We ran r2SCAN meta-GGA on rhodium on the cobalt site (Rh_Co) (next to 12 Co) in AlCo₇ in Fm3̄m (1/28 substitution) and found that its lattice constant a is 7.108 Å, its mean distance from the doped site to its 12 nearest neighbours is 2.546 Å and its change in volume per atom is 1.033 %. We ran DFT (PBEsol) on the (100) Pd₂NpSi₂ surface in I4/mmm (6.0 Å thick layer) (remark: not the ground state) and found that its work function is 4.06 eV.